PET-OMat-S (machine-learned potential) predicts that InGaAlSb₃ (#156) has a wavenumber of the lowest-lying optical phonon at the Brillouin zone centre (negative if imaginary) of 33.08 1/cm.

DFT-PBE gives In₂GeO₂ (#15) a formation energy from the elements of -0.67 eV per atom.

DFT-PBE predicts that ordered Ge₀.₅Si₀.₅O₂ (#12) has a directional harmonic mean hole mass ⟨1/mh*⟩⁻¹ of 1.265 m₀.

DFT-PBEsol gives ordered Co₂Ge₀.₅Si₀.₅ (#187) (external pressure of 6 GPa) a V/N of 10.5 A^3/atom.

WC gives HfSi₂O₆ (#21) an electron effective mass m* of 0.57 m₀.

PBE+D3(BJ) gives SiCO₄ (#65) a maximum first-shell O–neighbour separation r_max of 1.667 angstrom.

DFT-PBE predicts that Ta₄MnS₈ (#194) has a V/N of 18.6 A^3/atom.

MACE-MPA-0 (machine-learned potential) gives TiSiO₄ (#216) a G_VRH of 26.73 GPa, an E_VRH of 73.93 GPa, a ν_VRH of 0.383, an aggregate compressional wave velocity VP of 8.711 km/s, a polycrystalline shear wave velocity of 3.796 km/s and a Debye temperature ΘD from the average sound velocity of 463.5 K.

PET-MAD-S 1.6 (machine-learned potential) predicts that InGaPAs (#8) has a V/N of 24.2 A^3/atom.

DFT-PBE gives SnSi4C5 (P3m1) a directional harmonic mean hole mass ⟨1/mh*⟩⁻¹ of 0.604 m₀.

hybrid DFT (HSE06) gives NaCuSe (#129) (uniaxial strain ε = +1.2% along [110]) a computed Eg of 1.27 eV.

DFT-PBEsol predicts that ordered W₀.₇₅Mo₀.₂₅O₃ (#75) has a formation energy from the elements of -2.14 eV per atom.